DFT results

According to hybrid DFT (HSE06), a Cu-for-Y substitution (Cu_Y) in cubic yttrium(III) oxide [Ia-3, No. 206] (charge -1, spin 1/2, on the Y site with 6 O at a mean 2.28 Å, about C1 symmetry, nucleus: Y with 6 O at 2.24 to 2.33 Å, 3.57 Å from the atom with the most spin) has a net spin on the atom (in its Voronoi cell) of 0.001 electrons, a net p spin on the atom (in its PAW sphere) of 0.001 electrons and a net d spin on the atom (in its PAW sphere) of 0.001 electrons.
According to DFT (r2SCAN), an O atom (bonded to 1 In and 2 Ga; 2.78 Å from the defect) at an O vacancy (charge 0; the missing O was bonded to 3 Ga; nearest metals Ga at 1.9 Å, Ga at 2.2 Å, Ga at 2.4 Å, Ga at 2.6 Å and Ga at 3.9 Å) in indium gallium oxide (amorphous, 1 In per 5 Ga) (remark: such values missed their lab check; a learned potential made the glass) has a quadrupole coupling C_Q of ¹⁷O of 4.67 MHz and a field-gradient asymmetry η of 0.44.
At the r2SCAN on HSE06 geometries level, the complex formed by a Si-for-Zr substitution and a Sr-for-Zr substitution (Si_Zr–Sr_Zr) in monoclinic zirconium oxide (charge -1, spin 1/2, about C1 symmetry, nucleus: O with 1 O at 2.11 Å and 3 Zr at 2.17 to 2.27 Å, with the most spin) (remark: this charge is never the stable one) shows a quadrupole coupling eQVzz/h of ¹⁷O of -10.1 MHz and a net spin on the atom (in its Voronoi cell) of 0.636 electrons.
At the r2SCAN ΔSCF level, an In atom (with a share of the trapped electrons; neighbours O at 2.09, 2.11 and 2.15 Å; nearest metal In at 2.78 Å; 4.36 Å from the defect) at interstitial H (charge -1; as a hydroxyl; nearest metals Zn at 2.2 Å, In at 2.3 Å, In at 2.6 Å, In at 2.8 Å and In at 3.4 Å) in indium zinc oxide (amorphous, 5 In per 1 Zn) (remark: not checked against measurements; a learned potential made the glass; it may ionize in a larger cell; metals trap two of the electrons, and in HSE06 such forms are almost never as stable as charge +1; without the cell's charged background, about 0.2 eV higher per unit of positive charge) shows a core-level In 3d binding-energy shift (relative to its element's mean in the defect-free film) of -0.51 eV.
At the DFT (PBEsol) level, perovskite-type CaTiO3 in which indium replaces 1 of the titanium atoms and fluorine replaces 1 of the oxygen atoms in 8 formula units (most stable configuration found, fully relaxed, P1 symmetry, pseudocubic a ≤ b ≤ c, clamped single-domain values at 0 K) (remark: the same calculation in r2SCAN+rVV10 missed its lab check; functionals disagree on how polar it is; the cell is polar, so this may be a frozen ferroelectric's response; r2SCAN+rVV10 overestimates undoped CaTiO3's permittivity) shows a lowest principal static permittivity of 68.3, a middle principal static permittivity of 114 and a highest principal static permittivity of 147.
At the HSE06 on r2SCAN geometries (VASP) level, Ti_Al at the ISF on the (111) plane in aluminum nitride (AlN) [F-43m, No. 216] (charge state +1, relative to its bulk site on the lower-energy side of the polar fault) (remark: not checked against measurements; uncertain by about 0.02 eV from the potential step across the fault) shows a site energy (0.3 Å from the fault's middle towards the cation face, in hexagonal stacking) of 0.231 eV, a site energy (2.2 Å from the fault's middle towards the anion face, in hexagonal stacking) of 0.456 eV and a site energy (2.8 Å from the fault's middle towards the cation face, in cubic stacking) of 0.018 eV.
According to DFT (r2SCAN), a near-interface Si DB (three Si back bonds) with extra F in HfSiO4/Si(001) (0.7 Å deep in Si, interface 1, top HfSiO4/Si(001) interface) (remark: one site in one model; the site was built around H, so may be tight; a lower structure may be missing; not checked against measurements) has a passivation reaction energy (negative if exothermic) exchanging atoms with F2 molecules (Fermi level at mid-gap of Si) of -4.74 eV and a passivation reaction energy (negative if exothermic) from HF, releasing 1/2 H2 (Fermi level at mid-gap of Si) of -1.93 eV.
At the r2SCAN with semicore states level, an O atom (bonded to 3 In and 1 Zn at 1.96 to 2.30 Å) in indium zinc oxide (amorphous, 2 In per 1 Zn) (pristine, quenched model 5) (remark: such values missed their lab check; a learned potential made the glass; the sign means little, as η is near 1) shows a quadrupole coupling C_Q of ¹⁷O of 1.71 MHz.
At the DFT (r2SCAN) level, a Zn atom (bonded to 4 O; 3.72 Å from the defect) at interstitial H (charge +1; as a hydroxyl; nearest metals Ga at 2.3 Å, Ga at 2.4 Å, Ga at 2.6 Å, Zn at 2.6 Å and Zn at 3.0 Å) in amorphous Ga-Zn oxide (Ga:Zn = 2:1) (remark: not checked against measurements; a learned potential made the glass; without the cell's charged background, about 0.2 eV higher per unit of positive charge; with the core hole its sign may differ) shows an initial-state Zn 1s binding-energy shift (relative to its element's mean in the defect-free film) of -0.38 eV and an initial-state Zn 1s binding-energy shift (relative to the same atom without the defect) of 0.08 eV.
At the LAK on r2SCAN geometries level, a Zn atom (bonded to 4 O; 2.83 Å from the defect) at an O vacancy (charge +2; the missing O was bonded to 3 In and 1 Zn; nearest metals In at 2.2 Å, Zn at 2.4 Å, In at 2.4 Å, In at 2.5 Å and Zn at 2.8 Å) in amorphous phase of In-Ga-Zn-O with 2:1:3 cation stoichiometry (remark: such values missed their lab check; a learned potential made the glass) shows a quadrupole coupling C_Q of ⁶⁷Zn of 22.2 MHz.
According to HSE06 on r2SCAN geometries, an O atom (bonded to 1 In and 2 Zn; 3.44 Å from the defect) at interstitial H (charge -1; as a hydroxyl; nearest metals Ga at 2.3 Å, Ga at 2.4 Å, In at 2.8 Å, In at 2.8 Å and Zn at 2.9 Å) in amorphous phase of In-Ga-Zn-O with 1:1:2 cation stoichiometry (remark: such values missed their lab check; a learned potential made the glass; it may ionize in a larger cell; metals trap two of the electrons, and in HSE06 such forms are almost never as stable as charge +1; includes a lasting rearrangement of the glass) has a quadrupole coupling C_Q of ¹⁷O of 4.60 MHz.
At the HSE06 on r2SCAN+rVV10 geometries level, wurtzite AlN with 8.33% In and 8.33% Lu on the cation sublattice (zero stress, one Al40In4Lu4N48 SQS supercell, coherent switching path through the planar layered-hexagonal structure) (remark: not checked against measurements) shows a switching barrier of 253.0 meV per formula unit.
According to rev-vdW-DF2, adsorbed NiI2 on Al-terminated NiAl(100) (remark: this method missed its lab check) has an adsorption energy (negative if bound) of -5.50 eV and a formation energy (against Ni(s), HI(g) and H2(g)) of -4.61 eV.
According to hybrid DFT (HSE06), Ir on Ti's site in tetragonal SrTiO3 [I4/mcm] (charge 0, spin 1/2, about C1 symmetry, nucleus: Ir with 6 O at 1.95 to 2.01 Å, part of the defect and with the most spin) (remark: transition-metal guests' couplings missed their lab check; some of the distortion may be the host's own; the orbital term is left out, and may be large; the isotropic part lacks core polarization; in a test radical the isotropic part was over 25% off the all-electron value) has an axial ¹⁹³Ir hyperfine coupling b (A∥ = a + 2b) of -21.8 MHz.
According to r2SCAN+rVV10, the band of the Si-H stretch of SiH bonded to three Si (2 modes per cell) beside the reacting site before the step AsH3(g) → AsH2* + H* (at two bonded surface atoms (bare Ge and bare Ge)) on otherwise H-terminated Si(110) (in-plane cell area of 1.3 nm²) has a mean length of the stretching bonds of 1.496 Å and a Cartesian force constant between the bond's two atoms (along the bond) of 15.7 eV/Å².
According to r2SCAN on HSE06 geometries, the complex formed by a Mg-for-Hf substitution and an O vacancy defect (Mg_Hf–Vac_O) in ferroelectric orthorhombic hafnium dioxide (charge -1, spin 1/2, on the O site with 3 Hf at a mean 2.10 Å, about C1 symmetry, nucleus: O with 4 Hf at 2.10 to 2.32 Å, 2.2 Å from the atom with the most spin) (remark: the electron may be partly the host's own) has a quadrupole coupling eQVzz/h of ¹⁷O of -1.11 MHz and a net spin on the atom (in its Voronoi cell) of 0.075 electrons.